Relaxed structures from a DFT study of these cases:
- a 2-atom Fe cluster on hydroxylated monoclinic HfO2(-111), with 2.3 terminal OH and 2.3 bridging OH per nm²
- a single Fe adatom on hydroxylated monoclinic HfO2(-111), with 2.3 terminal OH and 2.3 bridging OH per nm²
- a 3-atom Fe cluster on hydroxylated monoclinic HfO2(-111), with 2.3 terminal OH and 2.3 bridging OH per nm²
- a 4-atom Fe cluster on hydroxylated monoclinic HfO2(-111), with 2.3 terminal OH and 2.3 bridging OH per nm²
- a 5-atom Fe cluster on hydroxylated monoclinic HfO2(-111), with 2.3 terminal OH and 2.3 bridging OH per nm²
- a 6-atom Fe cluster on hydroxylated monoclinic HfO2(-111), with 2.3 terminal OH and 2.3 bridging OH per nm²

They can include metastable forms and reference structures, such as a clean host or a free molecule. Learned potentials proposed many of the starting structures, and made any amorphous part.

A slab (Fe3H12Hf36O78, net moment 8 μB), relaxed in rev-vdW-DF2 with the first 45 atoms held:
129
Lattice="11.8704 0 0 -4.9449 11.0328 0 0 0 29.8" pbc="T T F"
H 5.752 0.768 2.002
H 0.146 4.445 2.002
H 6.412 8.123 2.002
O 6.536 0.736 2.554
O 0.931 4.414 2.554
O 7.197 8.091 2.554
H 7.313 2.318 2.788
H 1.708 5.995 2.788
H -3.897 9.673 2.788
O 7.826 3.063 3.194
O 2.221 6.74 3.194
O -3.384 10.418 3.194
O 10.59 0.437 3.717
O 4.985 4.115 3.717
O -0.62 7.792 3.717
O 4.18 0.523 3.891
O -1.425 4.201 3.891
O 4.84 7.878 3.891
O 1.743 1.993 4.308
Hf 9.5 2.306 4.263
O 8.008 5.67 4.308
Hf 3.895 5.984 4.263
O 2.403 9.348 4.308
Hf -1.71 9.662 4.263
Hf 6.26 0.164 4.484
O 8.253 0.694 4.527
Hf 3.756 2.563 4.467
Hf 0.655 3.842 4.484
O 2.648 4.372 4.527
Hf -1.849 6.241 4.467
Hf 6.92 7.519 4.484
O -2.957 8.05 4.527
Hf 4.416 9.918 4.467
Hf 0.508 0.409 4.787
Hf 6.773 4.087 4.787
Hf 1.168 7.764 4.787
O 5.818 2.115 5.187
O 0.212 5.793 5.187
O 6.478 9.47 5.187
O -0.556 2.245 5.378
O 5.71 5.923 5.378
O 0.105 9.6 5.378
O 8.502 3.201 5.728
O 2.897 6.879 5.728
O -2.708 10.556 5.728
O 3.682 2.774 6.444
O 4.365 10.153 6.442
O -1.889 6.457 6.457
O 6.615 0.16 6.801
O 1.029 3.846 6.833
O 7.287 7.509 6.807
O 0.198 0.297 6.95
O 6.469 3.984 6.966
O 0.869 7.637 6.972
Hf 5.471 1.987 7.321
Hf -0.1 5.652 7.319
Hf 6.153 9.337 7.306
O 4.212 0.388 7.602
Hf -0.266 2.29 7.566
O -1.385 4.093 7.595
Hf 5.992 5.972 7.605
O 4.866 7.778 7.56
Hf 0.395 9.638 7.564
O 9.634 1.688 7.715
O 4.017 5.356 7.736
O -1.577 9.008 7.72
Hf 8.503 3.505 7.768
Hf 2.912 7.177 7.761
Hf -2.705 10.829 7.768
Hf 8.357 0.13 8.001
Hf -2.852 7.46 8.026
Hf 2.787 3.763 8.071
O 1.733 1.768 8.387
O 8.038 5.484 8.38
O 2.431 9.177 8.353
O 7.235 1.961 8.543
O -3.99 9.3 8.547
O 1.638 5.624 8.64
O 4.494 2.886 8.878
O -1.051 6.581 8.938
O 5.192 10.335 8.886
O -0.283 2.623 9.635
O 6.019 6.38 9.614
O 0.38 9.886 9.616
O 8.86 3.537 9.941
O 3.249 7.297 9.906
O -2.388 10.856 9.947
O 8.023 0.029 10.126
O -3.159 7.364 10.139
O 2.384 3.596 10.188
Hf 1.458 1.658 10.527
Hf 7.704 5.405 10.52
Hf 2.155 9.061 10.506
Hf 7.586 1.995 10.801
O 6.495 3.804 10.769
Hf 2.082 5.667 10.82
O 5.615 1.32 10.857
Hf -1.086 6.886 10.898
O 6.235 8.784 10.878
Hf -3.636 9.277 10.875
Hf 5.139 10.606 10.853
O 0.22 0.108 11.014
Hf 4.491 3.152 10.969
O 0.923 7.474 10.978
Hf -1.257 3.484 11.144
O 4.161 5.2 11.115
Hf -0.606 10.764 11.121
O 0.117 5.098 11.206
Hf 4.942 7.213 11.194
O 9.595 1.607 11.533
O -1.534 8.892 11.515
O -2.345 5.336 11.611
O 3.901 9.13 11.646
O 3.144 1.45 11.776
O 0.385 2.589 12.216
O 6.656 6.362 12.178
O 1.085 9.976 12.208
O 3.161 6.674 12.637
H 7.183 7.096 12.614
H 0.976 3.231 12.675
H 1.58 10.655 12.706
O -3.892 8.699 12.822
O 7.194 2.122 12.913
Fe 3.754 4.71 13.13
H 2.733 7.357 13.184
H -3.079 8.656 13.35
Fe 3.418 2.493 13.443
H 7.959 2.065 13.511
Fe 5.508 3.122 13.46

A slab (Fe3H12Hf36O78, net moment 8 μB), relaxed in PBEsol with the first 45 atoms held:
129
Lattice="11.8704 0 0 -4.9449 11.0328 0 0 0 29.8" pbc="T T F"
H 5.752 0.768 2.002
H 0.146 4.445 2.002
H 6.412 8.123 2.002
O 6.536 0.736 2.554
O 0.931 4.414 2.554
O 7.197 8.091 2.554
H 7.313 2.318 2.788
H 1.708 5.995 2.788
H -3.897 9.673 2.788
O 7.826 3.063 3.194
O 2.221 6.74 3.194
O -3.384 10.418 3.194
O 10.59 0.437 3.717
O 4.985 4.115 3.717
O -0.62 7.792 3.717
O 4.18 0.523 3.891
O -1.425 4.201 3.891
O 4.84 7.878 3.891
O 1.743 1.993 4.308
Hf 9.5 2.306 4.263
O 8.008 5.67 4.308
Hf 3.895 5.984 4.263
O 2.403 9.348 4.308
Hf -1.71 9.662 4.263
Hf 6.26 0.164 4.484
O 8.253 0.694 4.527
Hf 3.756 2.563 4.467
Hf 0.655 3.842 4.484
O 2.648 4.372 4.527
Hf -1.849 6.241 4.467
Hf 6.92 7.519 4.484
O -2.957 8.05 4.527
Hf 4.416 9.918 4.467
Hf 0.508 0.409 4.787
Hf 6.773 4.087 4.787
Hf 1.168 7.764 4.787
O 5.818 2.115 5.187
O 0.212 5.793 5.187
O 6.478 9.47 5.187
O -0.556 2.245 5.378
O 5.71 5.923 5.378
O 0.105 9.6 5.378
O 8.502 3.201 5.728
O 2.897 6.879 5.728
O -2.708 10.556 5.728
O 3.702 2.793 6.437
O -1.904 6.462 6.437
O 4.38 10.138 6.427
O 6.611 0.167 6.78
O 1.015 3.844 6.795
O 7.29 7.506 6.815
O 0.218 0.302 6.942
O 6.465 3.975 6.934
O 0.863 7.652 6.952
Hf 5.485 1.981 7.288
Hf -0.126 5.66 7.304
Hf 6.157 9.322 7.281
Hf -0.26 2.295 7.538
O 4.209 0.418 7.56
O -1.394 4.08 7.564
Hf 5.999 5.96 7.553
O 4.884 7.766 7.58
Hf 0.389 9.65 7.572
O 9.638 1.684 7.694
Hf 8.504 3.489 7.75
O 4.019 5.359 7.686
Hf 2.901 7.169 7.737
O -1.58 9.036 7.729
Hf -2.69 10.863 7.747
Hf 8.364 0.137 7.961
Hf 2.754 3.804 8.009
Hf -2.819 7.444 8.036
O 1.765 1.819 8.343
O 2.462 9.168 8.289
O 8.009 5.449 8.36
O 7.223 1.954 8.511
O 1.63 5.63 8.543
O -3.971 9.313 8.532
O 5.224 10.342 8.833
O 4.531 2.973 8.87
O -1.115 6.547 8.875
O -0.242 2.642 9.57
O 5.956 6.215 9.594
O 0.456 10.04 9.567
O 8.811 3.493 9.914
O 3.257 7.221 9.88
O -2.418 10.972 9.915
O 8.075 0.017 10.049
O 2.414 3.686 10.129
O -3.26 7.277 10.126
Hf 2.169 9.075 10.4
Hf 1.505 1.716 10.491
Hf 7.733 5.337 10.501
O 0.85 7.525 10.648
Hf -3.629 9.33 10.685
Hf 7.58 1.925 10.812
Hf 4.489 3.204 10.833
Hf 2.019 5.707 10.783
O 6.265 8.755 10.804
Hf 5.152 10.571 10.784
O 5.608 1.409 10.871
Hf -1.13 6.834 10.908
O -1.566 8.896 10.916
O 0.241 0.109 11.024
O 6.505 3.767 11.027
O 0.091 5.06 11.047
Hf -1.264 3.465 11.058
Hf 4.997 7.149 11.065
Hf -0.613 10.817 11.143
O 4.012 5.229 11.44
O 9.68 1.581 11.457
O 3.947 9.044 11.528
O 3.258 1.685 11.586
O 9.501 5.252 11.574
O 6.682 6.374 12.125
O 1.259 10.035 12.06
O 0.348 2.579 12.155
H 7.264 7.08 12.498
H 1.77 10.835 12.496
H 0.054 1.792 12.65
O 7.381 1.168 12.724
O 2.005 6.667 12.672
O -3.607 8.79 12.738
Fe 0.631 8.212 12.91
Fe -1.618 8.814 12.924
H 8.231 1.112 13.192
H 2.476 6.286 13.431
H 7.74 9.196 13.447
Fe -0.448 8.735 14.752

A slab (Fe3H12Hf36O78, net moment 8 μB), relaxed in rev-vdW-DF2 with the first 45 atoms held:
129
Lattice="11.8704 0 0 -4.9449 11.0328 0 0 0 29.8" pbc="T T F"
H 5.752 0.768 2.002
H 0.146 4.445 2.002
H 6.412 8.123 2.002
O 6.536 0.736 2.554
O 0.931 4.414 2.554
O 7.197 8.091 2.554
H 7.313 2.318 2.788
H 1.708 5.995 2.788
H -3.897 9.673 2.788
O 7.826 3.063 3.194
O 2.221 6.74 3.194
O -3.384 10.418 3.194
O 10.59 0.437 3.717
O 4.985 4.115 3.717
O -0.62 7.792 3.717
O 4.18 0.523 3.891
O -1.425 4.201 3.891
O 4.84 7.878 3.891
O 1.743 1.993 4.308
Hf 9.5 2.306 4.263
O 8.008 5.67 4.308
Hf 3.895 5.984 4.263
O 2.403 9.348 4.308
Hf -1.71 9.662 4.263
Hf 6.26 0.164 4.484
O 8.253 0.694 4.527
Hf 3.756 2.563 4.467
Hf 0.655 3.842 4.484
O 2.648 4.372 4.527
Hf -1.849 6.241 4.467
Hf 6.92 7.519 4.484
O -2.957 8.05 4.527
Hf 4.416 9.918 4.467
Hf 0.508 0.409 4.787
Hf 6.773 4.087 4.787
Hf 1.168 7.764 4.787
O 5.818 2.115 5.187
O 0.212 5.793 5.187
O 6.478 9.47 5.187
O -0.556 2.245 5.378
O 5.71 5.923 5.378
O 0.105 9.6 5.378
O 8.502 3.201 5.728
O 2.897 6.879 5.728
O -2.708 10.556 5.728
O 4.372 10.135 6.443
O 3.696 2.788 6.45
O -1.909 6.459 6.452
O 6.615 0.16 6.796
O 1.018 3.842 6.811
O 7.293 7.504 6.83
O 0.213 0.297 6.96
O 6.462 3.973 6.952
O 0.86 7.648 6.973
Hf 5.488 1.982 7.309
Hf -0.125 5.663 7.329
Hf 6.156 9.327 7.303
O 4.208 0.416 7.588
Hf -0.262 2.291 7.565
O -1.395 4.078 7.593
Hf 5.999 5.956 7.581
O 4.883 7.765 7.611
Hf 0.388 9.645 7.602
O 9.637 1.675 7.706
O 4.017 5.351 7.698
O -1.583 9.026 7.748
Hf 8.502 3.481 7.77
Hf 2.901 7.163 7.756
Hf -2.692 10.856 7.764
Hf 8.36 0.128 7.997
Hf 2.753 3.793 8.035
Hf -2.822 7.431 8.064
O 2.463 9.161 8.33
O 1.764 1.811 8.374
O 8.012 5.444 8.393
O 7.219 1.947 8.542
O 1.627 5.625 8.579
O -3.976 9.307 8.572
O 4.538 2.971 8.907
O -1.108 6.546 8.922
O 5.225 10.336 8.879
O -0.253 2.621 9.617
O 5.954 6.203 9.637
O 0.44 10.014 9.611
O 3.259 7.211 9.922
O 8.816 3.484 9.954
O -2.41 10.958 9.953
O 8.067 0.008 10.107
O 2.411 3.674 10.169
O -3.253 7.271 10.176
Hf 1.5 1.706 10.54
Hf 7.735 5.324 10.55
Hf 2.165 9.06 10.451
O 0.853 7.512 10.723
Hf -3.632 9.317 10.739
Hf 2.015 5.689 10.84
Hf 5.15 10.562 10.845
O 5.609 1.391 10.913
Hf 7.583 1.913 10.895
Hf 4.49 3.196 10.885
O 6.264 8.738 10.854
Hf -1.134 6.831 10.978
O 0.24 0.102 11.071
Hf -1.268 3.451 11.122
O 6.506 3.758 11.084
O 0.082 5.049 11.087
Hf 4.993 7.135 11.128
O -1.569 8.895 11.058
Hf -0.623 10.821 11.203
O 9.684 1.567 11.526
O 4.019 5.21 11.498
O 3.94 9.028 11.607
O 3.25 1.676 11.659
O 9.491 5.238 11.654
O 1.234 9.989 12.133
O 0.378 2.597 12.224
O 6.677 6.347 12.2
H 7.259 7.024 12.612
H 1.729 10.743 12.599
O 7.362 1.233 12.828
H 0.149 1.864 12.82
O 2.019 6.594 12.764
O -3.616 8.849 12.813
Fe 0.625 8.129 13.099
Fe -1.602 8.802 13.102
H 8.182 1.208 13.347
H 2.506 6.19 13.501
H 7.665 9.226 13.485
Fe -0.424 8.729 14.957

A slab (Fe4H12Hf36O78, net moment 12 μB), relaxed in r2SCAN+rVV10 with the first 45 atoms held:
130
Lattice="11.8704 0 0 -4.9449 11.0328 0 0 0 29.8" pbc="T T F"
H 5.752 0.768 2.002
H 0.146 4.445 2.002
H 6.412 8.123 2.002
O 6.536 0.736 2.554
O 0.931 4.414 2.554
O 7.197 8.091 2.554
H 7.313 2.318 2.788
H 1.708 5.995 2.788
H -3.897 9.673 2.788
O 7.826 3.063 3.194
O 2.221 6.74 3.194
O -3.384 10.418 3.194
O 10.59 0.437 3.717
O 4.985 4.115 3.717
O -0.62 7.792 3.717
O 4.18 0.523 3.891
O -1.425 4.201 3.891
O 4.84 7.878 3.891
O 1.743 1.993 4.308
Hf 9.5 2.306 4.263
O 8.008 5.67 4.308
Hf 3.895 5.984 4.263
O 2.403 9.348 4.308
Hf -1.71 9.662 4.263
Hf 6.26 0.164 4.484
O 8.253 0.694 4.527
Hf 3.756 2.563 4.467
Hf 0.655 3.842 4.484
O 2.648 4.372 4.527
Hf -1.849 6.241 4.467
Hf 6.92 7.519 4.484
O -2.957 8.05 4.527
Hf 4.416 9.918 4.467
Hf 0.508 0.409 4.787
Hf 6.773 4.087 4.787
Hf 1.168 7.764 4.787
O 5.818 2.115 5.187
O 0.212 5.793 5.187
O 6.478 9.47 5.187
O -0.556 2.245 5.378
O 5.71 5.923 5.378
O 0.105 9.6 5.378
O 8.502 3.201 5.728
O 2.897 6.879 5.728
O -2.708 10.556 5.728
O 3.714 2.775 6.431
O -1.899 6.462 6.433
O 4.352 10.136 6.434
O 6.629 0.153 6.81
O 1.009 3.836 6.791
O 7.276 7.512 6.793
O 6.475 3.973 6.948
O 0.861 7.654 6.937
O 0.203 0.305 6.952
Hf 5.504 1.968 7.287
Hf -0.113 5.66 7.294
Hf 6.13 9.348 7.32
Hf 6.001 5.963 7.543
Hf 0.395 9.64 7.545
O 4.227 0.411 7.587
Hf -0.275 2.29 7.585
O -1.39 4.098 7.575
O 4.877 7.752 7.574
O 9.628 1.684 7.728
Hf 8.523 3.505 7.745
O 4.028 5.348 7.694
Hf 2.911 7.17 7.744
O -1.58 9.037 7.681
Hf -2.698 10.852 7.738
Hf 8.4 0.085 8.042
Hf 2.759 3.796 7.97
Hf -2.851 7.48 7.98
O 1.789 1.804 8.322
O 8.04 5.491 8.333
O 2.407 9.136 8.355
O 7.24 1.957 8.542
O 1.627 5.637 8.513
O -3.967 9.312 8.514
O 4.538 2.937 8.855
O -1.069 6.665 8.86
O 5.151 10.254 8.867
O -0.226 2.661 9.595
O 6.004 6.254 9.577
O 0.373 9.923 9.595
O 8.819 3.605 9.918
O 3.223 7.207 9.905
O -2.35 10.882 9.891
O 2.449 3.686 10.066
O -3.185 7.365 10.098
O 3.029 10.972 10.159
Hf 1.486 1.705 10.435
Hf 7.753 5.38 10.474
Hf 2.127 9.024 10.486
O 0.248 0.143 10.732
Hf 7.596 1.985 10.711
Hf -3.616 9.338 10.749
Hf 4.487 3.219 10.801
O -0.003 5.101 10.826
Hf 1.99 5.619 10.783
Hf -1.115 6.904 10.82
O 6.289 8.712 10.847
O 5.636 1.403 10.934
O 6.479 3.806 10.871
O 0.897 7.457 10.977
Hf 5.177 10.562 10.981
O 9.665 1.598 11.117
Hf -1.282 3.525 11.147
Hf 5.009 7.126 11.067
Hf -0.606 10.832 11.063
O 4.061 5.242 11.412
O -1.598 8.932 11.447
O 3.266 1.659 11.548
O -2.357 5.392 11.587
O 3.817 8.858 11.71
O 0.582 2.73 12.113
O 6.671 6.289 12.137
O 1.046 9.988 12.148
H 1.101 3.55 12.438
H 1.608 10.598 12.649
O 1.75 4.958 12.719
H 7.152 6.893 12.715
O 7.75 2.11 12.787
O -3.895 9.533 12.841
Fe 9.508 1.167 13.142
H 2.563 4.911 13.229
H 7.194 2.578 13.412
H -3.117 9.437 13.398
Fe 4.287 9.754 13.441
Fe 6.391 10.622 13.436
Fe -0.399 2.053 13.781

A slab (Fe4H12Hf36O78, net moment 12 μB), relaxed in r2SCAN+rVV10 with the first 45 atoms held:
130
Lattice="11.8704 0 0 -4.9449 11.0328 0 0 0 29.8" pbc="T T F"
H 5.752 0.768 2.002
H 0.146 4.445 2.002
H 6.412 8.123 2.002
O 6.536 0.736 2.554
O 0.931 4.414 2.554
O 7.197 8.091 2.554
H 7.313 2.318 2.788
H 1.708 5.995 2.788
H -3.897 9.673 2.788
O 7.826 3.063 3.194
O 2.221 6.74 3.194
O -3.384 10.418 3.194
O 10.59 0.437 3.717
O 4.985 4.115 3.717
O -0.62 7.792 3.717
O 4.18 0.523 3.891
O -1.425 4.201 3.891
O 4.84 7.878 3.891
O 1.743 1.993 4.308
Hf 9.5 2.306 4.263
O 8.008 5.67 4.308
Hf 3.895 5.984 4.263
O 2.403 9.348 4.308
Hf -1.71 9.662 4.263
Hf 6.26 0.164 4.484
O 8.253 0.694 4.527
Hf 3.756 2.563 4.467
Hf 0.655 3.842 4.484
O 2.648 4.372 4.527
Hf -1.849 6.241 4.467
Hf 6.92 7.519 4.484
O -2.957 8.05 4.527
Hf 4.416 9.918 4.467
Hf 0.508 0.409 4.787
Hf 6.773 4.087 4.787
Hf 1.168 7.764 4.787
O 5.818 2.115 5.187
O 0.212 5.793 5.187
O 6.478 9.47 5.187
O -0.556 2.245 5.378
O 5.71 5.923 5.378
O 0.105 9.6 5.378
O 8.502 3.201 5.728
O 2.897 6.879 5.728
O -2.708 10.556 5.728
O 3.711 2.766 6.433
O -1.909 6.447 6.434
O 4.35 10.12 6.434
O 6.626 0.157 6.808
O 1.003 3.832 6.793
O 7.273 7.505 6.792
O 6.477 3.972 6.946
O 0.859 7.651 6.935
O 0.203 0.303 6.951
Hf 5.499 1.974 7.292
Hf -0.118 5.657 7.294
Hf 6.14 9.343 7.308
Hf 5.998 5.957 7.545
Hf 0.393 9.633 7.543
O 4.23 0.413 7.607
Hf -0.278 2.287 7.603
O -1.388 4.096 7.606
O 4.881 7.756 7.613
O 9.62 1.684 7.71
O 4.019 5.354 7.668
Hf 2.905 7.168 7.744
O -1.586 9.035 7.663
Hf -2.698 10.849 7.736
Hf 8.525 3.506 7.752
Hf 8.388 0.09 8.022
Hf 2.757 3.799 7.968
Hf -2.852 7.476 7.984
O 1.796 1.802 8.321
O 8.034 5.485 8.351
O 2.414 9.135 8.351
O 1.618 5.629 8.509
O -3.97 9.312 8.511
O 7.244 1.96 8.552
O 4.562 2.995 8.845
O -1.064 6.677 8.856
O 5.179 10.297 8.85
O -0.236 2.605 9.616
O 5.981 6.193 9.586
O 0.35 9.867 9.583
O 8.801 3.594 9.943
O 3.19 7.173 9.899
O -2.37 10.875 9.891
O 2.446 3.674 10.062
O -3.196 7.364 10.089
O 3.031 10.964 10.12
Hf 1.48 1.687 10.433
Hf 7.736 5.37 10.505
Hf 2.126 9.017 10.498
Hf 7.587 1.959 10.719
O 0.244 0.114 10.821
O 5.606 1.392 10.786
Hf 4.485 3.213 10.801
O -0.026 5.095 10.825
Hf 1.968 5.606 10.779
Hf -1.119 6.917 10.817
O 6.284 8.702 10.791
Hf -3.625 9.326 10.762
Hf 5.142 10.506 10.905
O 6.504 3.763 11.041
Hf 4.981 7.126 11.042
O 0.896 7.448 11.014
Hf -0.602 10.823 11.04
O 9.643 1.531 11.13
Hf -1.313 3.534 11.201
O 4.049 5.243 11.421
O -1.62 8.94 11.466
O 3.279 1.657 11.551
O -2.374 5.443 11.581
O 3.892 8.916 11.576
O 0.657 2.738 12.097
O 6.653 6.349 12.143
O 1.058 10.026 12.108
H 1.143 3.589 12.424
H 1.626 10.725 12.502
H 7.149 7.026 12.625
O 1.747 4.95 12.724
O 7.494 1.23 12.754
O -4.03 9.317 12.863
Fe 9.499 1.274 13.162
H 2.578 4.899 13.204
H 6.956 1.715 13.385
H -3.241 9.265 13.415
Fe 6.353 10.637 13.494
Fe -0.261 2.007 13.661
Fe 9.865 3.435 13.936

A slab (Fe4H12Hf36O78, net moment 12 μB), relaxed in r2SCAN+rVV10 with the first 45 atoms held:
130
Lattice="11.8704 0 0 -4.9449 11.0328 0 0 0 29.8" pbc="T T F"
H 5.752 0.768 2.002
H 0.146 4.445 2.002
H 6.412 8.123 2.002
O 6.536 0.736 2.554
O 0.931 4.414 2.554
O 7.197 8.091 2.554
H 7.313 2.318 2.788
H 1.708 5.995 2.788
H -3.897 9.673 2.788
O 7.826 3.063 3.194
O 2.221 6.74 3.194
O -3.384 10.418 3.194
O 10.59 0.437 3.717
O 4.985 4.115 3.717
O -0.62 7.792 3.717
O 4.18 0.523 3.891
O -1.425 4.201 3.891
O 4.84 7.878 3.891
O 1.743 1.993 4.308
Hf 9.5 2.306 4.263
O 8.008 5.67 4.308
Hf 3.895 5.984 4.263
O 2.403 9.348 4.308
Hf -1.71 9.662 4.263
Hf 6.26 0.164 4.484
O 8.253 0.694 4.527
Hf 3.756 2.563 4.467
Hf 0.655 3.842 4.484
O 2.648 4.372 4.527
Hf -1.849 6.241 4.467
Hf 6.92 7.519 4.484
O -2.957 8.05 4.527
Hf 4.416 9.918 4.467
Hf 0.508 0.409 4.787
Hf 6.773 4.087 4.787
Hf 1.168 7.764 4.787
O 5.818 2.115 5.187
O 0.212 5.793 5.187
O 6.478 9.47 5.187
O -0.556 2.245 5.378
O 5.71 5.923 5.378
O 0.105 9.6 5.378
O 8.502 3.201 5.728
O 2.897 6.879 5.728
O -2.708 10.556 5.728
O 3.705 2.787 6.433
O -1.914 6.462 6.434
O 4.377 10.131 6.431
O 6.616 0.157 6.791
O 1.013 3.838 6.793
O 7.289 7.509 6.809
O 0.21 0.294 6.95
O 6.465 3.979 6.936
O 0.864 7.661 6.954
Hf 5.491 1.984 7.293
Hf -0.136 5.672 7.321
Hf 6.167 9.324 7.288
Hf -0.264 2.287 7.542
Hf 5.999 5.964 7.544
O 4.216 0.42 7.572
O -1.39 4.074 7.56
O 4.886 7.766 7.581
Hf 0.387 9.647 7.588
O 9.635 1.669 7.697
Hf 8.516 3.495 7.743
O 4.024 5.362 7.687
Hf 2.907 7.176 7.739
O -1.58 9.039 7.734
Hf -2.686 10.86 7.747
Hf 8.365 0.117 7.969
Hf 2.752 3.806 7.982
Hf -2.811 7.44 8.041
O 1.777 1.816 8.33
O 2.45 9.159 8.327
O 8.011 5.462 8.356
O 7.23 1.959 8.509
O 1.632 5.641 8.524
O -3.969 9.31 8.547
O 4.532 2.986 8.856
O -1.119 6.568 8.866
O 5.198 10.28 8.858
O -0.253 2.596 9.571
O 5.983 6.264 9.594
O 0.435 10.006 9.6
O 8.834 3.526 9.888
O 3.241 7.209 9.899
O -2.385 10.964 9.915
O 8.058 0.013 10.066
O 2.42 3.694 10.101
O -3.229 7.297 10.168
Hf 2.15 9.069 10.445
Hf 1.492 1.707 10.469
Hf 7.736 5.346 10.488
Hf -3.604 9.347 10.719
O 0.214 0.137 10.847
O 5.606 1.432 10.816
Hf 7.598 1.95 10.769
Hf 4.49 3.228 10.816
Hf 1.989 5.664 10.763
O 0.91 7.511 10.829
Hf 5.155 10.579 10.802
O 0.022 5.047 10.873
O 6.5 3.786 10.954
Hf -1.097 6.901 10.98
O 6.312 8.766 10.973
Hf -1.258 3.447 11.067
Hf 5.003 7.159 11.064
O -1.527 8.961 11.118
Hf -0.618 10.888 11.155
O 9.673 1.567 11.413
O 4.016 5.258 11.442
O 3.933 9.018 11.544
O 3.249 1.721 11.586
O 9.395 5.122 11.731
O 0.407 2.606 12.139
O 1.273 10.129 12.106
O 6.643 6.301 12.15
H 1.79 10.959 12.418
O 7.365 1.313 12.716
H 0.895 3.212 12.708
H 7.205 6.9 12.664
O -3.394 9.588 12.776
O 1.77 5.877 12.865
H 8.184 1.262 13.217
Fe -1.642 8.631 13.171
Fe -1.905 6.187 13.306
H 2.569 5.75 13.384
Fe 0.261 7.099 13.434
H -3.94 10.096 13.378
Fe 0.319 9.538 13.803

A slab (Fe4H12Hf36O78, net moment 12 μB), relaxed in r2SCAN+rVV10 with the first 45 atoms held:
130
Lattice="11.8704 0 0 -4.9449 11.0328 0 0 0 29.8" pbc="T T F"
H 5.752 0.768 2.002
H 0.146 4.445 2.002
H 6.412 8.123 2.002
O 6.536 0.736 2.554
O 0.931 4.414 2.554
O 7.197 8.091 2.554
H 7.313 2.318 2.788
H 1.708 5.995 2.788
H -3.897 9.673 2.788
O 7.826 3.063 3.194
O 2.221 6.74 3.194
O -3.384 10.418 3.194
O 10.59 0.437 3.717
O 4.985 4.115 3.717
O -0.62 7.792 3.717
O 4.18 0.523 3.891
O -1.425 4.201 3.891
O 4.84 7.878 3.891
O 1.743 1.993 4.308
Hf 9.5 2.306 4.263
O 8.008 5.67 4.308
Hf 3.895 5.984 4.263
O 2.403 9.348 4.308
Hf -1.71 9.662 4.263
Hf 6.26 0.164 4.484
O 8.253 0.694 4.527
Hf 3.756 2.563 4.467
Hf 0.655 3.842 4.484
O 2.648 4.372 4.527
Hf -1.849 6.241 4.467
Hf 6.92 7.519 4.484
O -2.957 8.05 4.527
Hf 4.416 9.918 4.467
Hf 0.508 0.409 4.787
Hf 6.773 4.087 4.787
Hf 1.168 7.764 4.787
O 5.818 2.115 5.187
O 0.212 5.793 5.187
O 6.478 9.47 5.187
O -0.556 2.245 5.378
O 5.71 5.923 5.378
O 0.105 9.6 5.378
O 8.502 3.201 5.728
O 2.897 6.879 5.728
O -2.708 10.556 5.728
O 3.702 2.773 6.434
O -1.9 6.449 6.432
O 4.356 10.116 6.44
O 6.619 0.152 6.792
O 1.014 3.836 6.789
O 7.265 7.505 6.81
O 0.206 0.3 6.941
O 6.468 3.977 6.945
O 0.86 7.65 6.94
Hf 5.501 1.979 7.292
Hf -0.11 5.654 7.292
Hf 6.128 9.344 7.324
Hf -0.269 2.281 7.542
Hf 0.391 9.638 7.533
O 4.223 0.415 7.594
O -1.381 4.092 7.599
Hf 5.991 5.953 7.594
O 4.884 7.758 7.639
O 9.633 1.683 7.685
Hf 8.511 3.492 7.744
O 4.01 5.356 7.683
O -1.588 9.031 7.679
Hf -2.691 10.857 7.736
Hf 2.909 7.173 7.753
Hf 8.381 0.115 8.013
Hf 2.758 3.794 7.99
Hf -2.854 7.462 7.974
O 1.77 1.799 8.341
O 8.05 5.47 8.342
O 2.408 9.152 8.347
O 7.237 1.959 8.508
O 1.624 5.634 8.533
O -3.968 9.314 8.513
O 4.544 2.988 8.85
O -1.07 6.649 8.85
O 5.2 10.336 8.884
O -0.262 2.59 9.57
O 5.981 6.123 9.636
O 0.35 9.902 9.569
O 8.804 3.525 9.915
O 3.201 7.215 9.908
O -2.388 10.892 9.894
O 8.015 0.004 10.086
O 2.418 3.661 10.093
O -3.197 7.333 10.084
Hf 1.482 1.694 10.482
Hf 7.723 5.319 10.485
Hf 2.076 9.034 10.472
Hf -3.634 9.312 10.707
O 5.595 1.371 10.759
Hf 7.589 1.918 10.818
Hf 4.493 3.179 10.814
O 0.013 5.093 10.848
Hf 2.007 5.647 10.789
Hf -1.137 6.889 10.8
O 6.262 8.749 10.787
O 0.26 0.12 10.924
Hf 5.155 10.626 10.936
Hf -1.26 3.483 11.034
O 0.859 7.461 10.968
Hf -0.612 10.821 11.049
O 6.512 3.746 11.053
Hf 4.956 7.184 11.137
O 9.666 1.619 11.424
O 4.033 5.143 11.437
O -1.597 8.925 11.408
O 3.822 9.115 11.534
O 3.253 1.646 11.58
O -2.335 5.333 11.565
O 0.419 2.677 12.104
O 1.054 10.048 12.107
O 6.89 6.357 12.185
H 7.478 7.115 12.388
H 1.582 10.81 12.482
H 0.983 3.334 12.551
O 7.332 1.244 12.726
O -3.876 8.905 12.781
O 1.795 5.099 12.872
Fe 3.399 6.231 13.246
H 8.127 1.162 13.263
H 0.972 5.385 13.283
H -3.055 8.934 13.283
Fe 3.983 8.579 13.451
Fe 6.187 9.362 13.584
Fe 5.582 7.021 13.688
